According to hybrid DFT (HSE06), SrPtCuAs2 (P4/nmm) (remark: doubtful: it includes the strain energy of another functional's geometry) has an energy of formation of -0.79 eV/atom.
According to DD-PBE0, the point defect Ge$_{\mathrm{Sn}}$ in AsBePSn (I2$_{1}$2$_{1}$2$_{1}$) (1 out of 8) has a theoretical widest gap near the Fermi level of 1.186 eV and a theoretical gap between filled and empty levels of 1.186 eV.
According to r²SCAN+SOC, the (10-10) surface of Mg3Y3Au2Cu (P-62m) (6.5 Å film) has a work function of 3.07 eV.
At the DFT-PBEsol level, the point defect Mn$_{\mathrm{Mo}}$ in MoRhTaTi (F$\bar{4}$3m) (1 out of 8) shows a lattice constant a of 6.240 Å, a mean distance from the doped site to its 8 nearest neighbours of 2.675 Å and a change in volume per atom of -0.820 %.
According to DFT (r2SCAN), the (110) surface of B2 TiRu (Pm-3m) (6.5 Å film) has a mean distance to the nearest neighbour of 2.610 Å, a distance between the film's outermost nuclei of 4.326 Å and a shortest distance between two atoms of 2.568 Å.
According to PBEsol+SOC, the AlRuTaV(110) surface (F$\bar{4}$3m) (4.4 Å thick film) has a work function of 4.48 eV.
At the hybrid DFT (HSE06) level, a (001) film of Pd2Te (about 12 Å thick, with Pt for the outermost Pd) shows a theoretical band gap of 0.00 eV.
At the DFT-PBEsol level, MgNiO$_{3}$ (R$\bar{3}$) shows an elastic Debye temperature of 693.3 K.